Computed values

At the r²SCAN level, a neutral O-site vacancy (VO) (next to 4 In) in monoclinic indium tin oxide (In4SnO8) [C2/m, monoclinic] (26-site supercell) shows an average outward relaxation of the first-neighbor shell around the defect of -0.077 Å and a largest host-atom relaxation distance of 0.515 Å.
According to GGA-PBEsol, a neutral C-site vacancy (VC) in rhombohedral CsCO3 [R-3c, rhombohedral] (40-site supercell) has an average outward relaxation of the first-neighbor shell around the defect of -0.449 Å and a largest host-atom relaxation distance of 0.449 Å.